Calculations on the (001) face of FeB [Cmcm] (8.9 Å thick film) with PET-OMat-S (machine-learned potential) yield a surface energy σ of 3.0 J/m².